DFT results

At the DFT-PBE level, W3Mo [P42/mmc, no. 131] shows a DOS within ~0.2 eV of E_F of 0.416 states/eV per atom.